First-principles data

an extra Ga atom in amorphous WSi2, relaxed from the largest voids, mean over sites; DFT (r2SCAN) (remark: a learned potential made the glass); Bader charge of Ga (at the easiest hop's saddle) 0.20 e; Bader volume of Ga (at the easiest hop's saddle) 13.8 Å³; magnetic moment of Ga (at the easiest hop's saddle) 0 μB; distance from Ga to its nearest atom (at the easiest hop's saddle) 2.43 Å